Simulation summary

We ran a collision-limit estimate on PBE0-D3(BJ) on the gas-phase reaction PH2(NEtMe) → PH2 + NEtMe (remark: not checked against measurements) and found that its log10 k_∞ (s⁻¹), upper bound, 200 °C is -9.9, its log10 k_∞ (s⁻¹), upper bound, 300 °C is -4.9 and its log10 k_∞ (s⁻¹), upper bound, 400 °C is -1.4.
We ran a collision-limit estimate on r2SCAN-D4//PBE0-D3(BJ) on the gas-phase reaction BaH2 → BaH + H (remark: not checked against measurements) and found that its log10 k_∞ (s⁻¹), upper bound, 200 °C is -11.0, its log10 k_∞ (s⁻¹), upper bound, 300 °C is -6.4 and its log10 k_∞ (s⁻¹), upper bound, 400 °C is -3.1.
When the gas-phase reaction ScCl3(NH3) → ScCl3 + NH3 is calculated with a collision-limit estimate on r2SCAN-D4//PBE0-D3(BJ) (remark: not checked against measurements), the log10 k_∞ (s⁻¹), upper bound, 200 °C is 0.2, the log10 k_∞ (s⁻¹), upper bound, 300 °C is 3.1 and the log10 k_∞ (s⁻¹), upper bound, 400 °C is 5.2.
When the gas-phase reaction ZrCl2(NH2)2 → ZrCl2(NH2) + NH2 is calculated with a collision-limit estimate on ωB97M-V//PBE0-D3(BJ) (remark: not checked against measurements), the log10 k_∞ (s⁻¹), upper bound, 200 °C is -27.7, the log10 k_∞ (s⁻¹), upper bound, 300 °C is -19.8 and the log10 k_∞ (s⁻¹), upper bound, 400 °C is -14.3.
We ran a collision-limit estimate on r2SCAN-D4//PBE0-D3(BJ) on the gas-phase reaction MnCl2 → MnCl + Cl (remark: not checked against measurements) and found that its log10 k_∞ (s⁻¹), upper bound, 200 °C is -31.9, its log10 k_∞ (s⁻¹), upper bound, 300 °C is -23.4 and its log10 k_∞ (s⁻¹), upper bound, 400 °C is -17.4.
When the gas-phase reaction Cr(C2H4)(CO)5 → Cr(CO)5 + C2H4 is calculated with a collision-limit estimate on PBE0-D3(BJ) (remark: not checked against measurements), the log10 k_∞ (s⁻¹), upper bound, 200 °C is 5.7, the log10 k_∞ (s⁻¹), upper bound, 300 °C is 7.9 and the log10 k_∞ (s⁻¹), upper bound, 400 °C is 9.4.
When the gas-phase reaction [GaH2(NMe2)]2 → 2 GaH2(NMe2) is calculated with a collision-limit estimate on CCSD(T)//PBE0-D3(BJ) (remark: not checked against measurements), the log10 k_∞ (s⁻¹), upper bound, 200 °C is -2.2, the log10 k_∞ (s⁻¹), upper bound, 300 °C is 1.5 and the log10 k_∞ (s⁻¹), upper bound, 400 °C is 4.1.
When the gas-phase reaction Co(dmamp)3 → Co(dmamp)2 + dmamp (dmamp: 1-dimethylamino-2-methyl-2-propoxo) is calculated with a collision-limit estimate on ωB97M(2)//PBE0-D3(BJ) (remark: not checked against measurements; a ground state's spin is unsure), the log10 k_∞ (s⁻¹), upper bound, 200 °C is 7.2, the log10 k_∞ (s⁻¹), upper bound, 300 °C is 9.5 and the log10 k_∞ (s⁻¹), upper bound, 400 °C is 11.1.
When the gas-phase reaction [InH2(SH)]2 → 2 InH2(SH) is calculated with a collision-limit estimate on CCSD(T)//PBE0-D3(BJ) (remark: not checked against measurements), the log10 k_∞ (s⁻¹), upper bound, 200 °C is 3.6, the log10 k_∞ (s⁻¹), upper bound, 300 °C is 6.2 and the log10 k_∞ (s⁻¹), upper bound, 400 °C is 8.1.
When the gas-phase reaction Hf(NMe2)4(NH3) → Hf(NMe2)4 + NH3 is calculated with a collision-limit estimate on ωB97M-V//PBE0-D3(BJ) (remark: not checked against measurements), the log10 k_∞ (s⁻¹), upper bound, 200 °C is 12.8.
When the gas-phase reaction ZnH(iPr) → ZnH + iPr is calculated with a collision-limit estimate on ωB97M-V//PBE0-D3(BJ) (remark: not checked against measurements), the log10 k_∞ (s⁻¹), upper bound, 200 °C is -10.3, the log10 k_∞ (s⁻¹), upper bound, 300 °C is -5.4 and the log10 k_∞ (s⁻¹), upper bound, 400 °C is -1.9.
We ran a collision-limit estimate on ωB97M-V//PBE0-D3(BJ) on the gas-phase reaction [W(OH)5]2 → 2 W(OH)5 (remark: not checked against measurements; a ground state's spin is unsure) and found that its log10 k_∞ (s⁻¹), upper bound, 200 °C is 8.3, its log10 k_∞ (s⁻¹), upper bound, 300 °C is 10.4 and its log10 k_∞ (s⁻¹), upper bound, 400 °C is 11.9.
We ran a collision-limit estimate on ωB97M(2)//PBE0-D3(BJ) on the gas-phase reaction Cu(NMe2) → Cu + NMe2 (remark: not checked against measurements) and found that its log10 k_∞ (s⁻¹), upper bound, 200 °C is -5.4, its log10 k_∞ (s⁻¹), upper bound, 300 °C is -1.6 and its log10 k_∞ (s⁻¹), upper bound, 400 °C is 1.1.
We ran a collision-limit estimate on CCSD(T)//PBE0-D3(BJ) on the gas-phase reaction GaF3(PH3) → GaF3 + PH3 (remark: not checked against measurements) and found that its log10 k_∞ (s⁻¹), upper bound, 200 °C is 7.6, its log10 k_∞ (s⁻¹), upper bound, 300 °C is 9.2 and its log10 k_∞ (s⁻¹), upper bound, 400 °C is 10.4.
We ran a collision-limit estimate on r2SCAN-D4//PBE0-D3(BJ) on the gas-phase reaction AgH → Ag + H (remark: not checked against measurements) and found that its log10 k_∞ (s⁻¹), upper bound, 200 °C is -10.6, its log10 k_∞ (s⁻¹), upper bound, 300 °C is -6.1 and its log10 k_∞ (s⁻¹), upper bound, 400 °C is -2.9.
When the gas-phase reaction Hf(NH2)2(NMe2)2 → Hf(NH2)(NMe2)2 + NH2 is calculated with a collision-limit estimate on CCSD(T)//PBE0-D3(BJ) (remark: not checked against measurements), the log10 k_∞ (s⁻¹), upper bound, 200 °C is -30.4, the log10 k_∞ (s⁻¹), upper bound, 300 °C is -22.0 and the log10 k_∞ (s⁻¹), upper bound, 400 °C is -16.1.
When the gas-phase reaction PMe2(NEt2) → PMe2 + NEt2 is calculated with a collision-limit estimate on r2SCAN-D4//PBE0-D3(BJ) (remark: not checked against measurements), the log10 k_∞ (s⁻¹), upper bound, 200 °C is -8.0, the log10 k_∞ (s⁻¹), upper bound, 300 °C is -3.1 and the log10 k_∞ (s⁻¹), upper bound, 400 °C is 0.3.
We ran a collision-limit estimate on r2SCAN-D4//PBE0-D3(BJ) on the gas-phase reaction ZnMe(OH) → Zn(OH) + Me (remark: not checked against measurements) and found that its log10 k_∞ (s⁻¹), upper bound, 200 °C is -15.5, its log10 k_∞ (s⁻¹), upper bound, 300 °C is -9.7 and its log10 k_∞ (s⁻¹), upper bound, 400 °C is -5.7.
When the gas-phase reaction [Ba(OiPr)2]2 → 2 Ba(OiPr)2 is calculated with a collision-limit estimate on r2SCAN-D4//PBE0-D3(BJ) (remark: not checked against measurements), the log10 k_∞ (s⁻¹), upper bound, 200 °C is -1.3, the log10 k_∞ (s⁻¹), upper bound, 300 °C is 2.7 and the log10 k_∞ (s⁻¹), upper bound, 400 °C is 5.5.
When the gas-phase reaction AlEt3(CO) → AlEt3 + CO is calculated with a collision-limit estimate on r2SCAN-D4//PBE0-D3(BJ) (remark: not checked against measurements), the log10 k_∞ (s⁻¹), upper bound, 200 °C is 12.4.
When the gas-phase reaction GaHI2 → GaI2 + H is calculated with a collision-limit estimate on PBE0-D3(BJ) (remark: not checked against measurements), the log10 k_∞ (s⁻¹), upper bound, 200 °C is -14.8, the log10 k_∞ (s⁻¹), upper bound, 300 °C is -9.3 and the log10 k_∞ (s⁻¹), upper bound, 400 °C is -5.4.
We ran a collision-limit estimate on ωB97M(2)//PBE0-D3(BJ) on the gas-phase reaction [ZnH(vinyl)]2 → 2 ZnH(vinyl) (remark: not checked against measurements; at the collision or kT/h limit) and found that its log10 k_∞ (s⁻¹), upper bound, 200 °C is 13.0.
We ran a collision-limit estimate on ωB97M(2)//PBE0-D3(BJ) on the gas-phase reaction BCl2(NEt2) → BCl(NEt2) + Cl (remark: not checked against measurements) and found that its log10 k_∞ (s⁻¹), upper bound, 200 °C is -38.1, its log10 k_∞ (s⁻¹), upper bound, 300 °C is -28.4 and its log10 k_∞ (s⁻¹), upper bound, 400 °C is -21.5.
We ran a collision-limit estimate on ωB97M(2)//PBE0-D3(BJ) on the gas-phase reaction CuCl(thf) → CuCl + THF (thf: tetrahydrofuran) (remark: not checked against measurements) and found that its log10 k_∞ (s⁻¹), upper bound, 200 °C is 0.2, its log10 k_∞ (s⁻¹), upper bound, 300 °C is 3.2 and its log10 k_∞ (s⁻¹), upper bound, 400 °C is 5.3.
When the gas-phase reaction AlBr3(NHMe2) → AlBr3 + HNMe2 is calculated with a collision-limit estimate on ωB97M(2)//PBE0-D3(BJ) (remark: not checked against measurements), the log10 k_∞ (s⁻¹), upper bound, 200 °C is -1.0, the log10 k_∞ (s⁻¹), upper bound, 300 °C is 2.4 and the log10 k_∞ (s⁻¹), upper bound, 400 °C is 4.8.
When the gas-phase reaction BMe2Cl → BMe2 + Cl is calculated with a collision-limit estimate on CCSD(T)//PBE0-D3(BJ) (remark: not checked against measurements), the log10 k_∞ (s⁻¹), upper bound, 200 °C is -39.6, the log10 k_∞ (s⁻¹), upper bound, 300 °C is -29.6 and the log10 k_∞ (s⁻¹), upper bound, 400 °C is -22.6.
We ran a collision-limit estimate on CCSD(T)//PBE0-D3(BJ) on the gas-phase reaction Zr(MeCp)2Me(OMe) → Zr(MeCp)Me(OMe) + MeCp (remark: not checked against measurements) and found that its log10 k_∞ (s⁻¹), upper bound, 200 °C is -21.5, its log10 k_∞ (s⁻¹), upper bound, 300 °C is -13.9 and its log10 k_∞ (s⁻¹), upper bound, 400 °C is -8.7.
We ran a collision-limit estimate on PBE0-D3(BJ) on the gas-phase reaction P(SiH3)Cl2 → PCl2 + SiH3 (remark: not checked against measurements) and found that its log10 k_∞ (s⁻¹), upper bound, 200 °C is -8.8, its log10 k_∞ (s⁻¹), upper bound, 300 °C is -4.2 and its log10 k_∞ (s⁻¹), upper bound, 400 °C is -0.9.
We ran a collision-limit estimate on CCSD(T)//PBE0-D3(BJ) on the gas-phase reaction PtMe2(cod) → PtMe2 + cod (cod: 1,5-cyclooctadiene) (remark: not checked against measurements) and found that its log10 k_∞ (s⁻¹), upper bound, 200 °C is -5.4, its log10 k_∞ (s⁻¹), upper bound, 300 °C is -0.9 and its log10 k_∞ (s⁻¹), upper bound, 400 °C is 2.2.
When the gas-phase reaction Al(NH2)(NMe2)2 → Al(NMe2)2 + NH2 is calculated with a collision-limit estimate on ωB97M(2)//PBE0-D3(BJ) (remark: not checked against measurements), the log10 k_∞ (s⁻¹), upper bound, 200 °C is -31.1, the log10 k_∞ (s⁻¹), upper bound, 300 °C is -22.5 and the log10 k_∞ (s⁻¹), upper bound, 400 °C is -16.5.
We ran a collision-limit estimate on ωB97M(2)//PBE0-D3(BJ) on the gas-phase reaction InMe2(CH2SiMe3) → InMe2 + CH2SiMe3 (remark: not checked against measurements) and found that its log10 k_∞ (s⁻¹), upper bound, 200 °C is -10.9, its log10 k_∞ (s⁻¹), upper bound, 300 °C is -5.5 and its log10 k_∞ (s⁻¹), upper bound, 400 °C is -1.7.
When the gas-phase reaction YCp2(hmds) → YCp2 + hmds (hmds: bis(trimethylsilyl)amido) is calculated with a collision-limit estimate on PBE0-D3(BJ) (remark: not checked against measurements), the log10 k_∞ (s⁻¹), upper bound, 200 °C is -28.7, the log10 k_∞ (s⁻¹), upper bound, 300 °C is -19.9 and the log10 k_∞ (s⁻¹), upper bound, 400 °C is -13.7.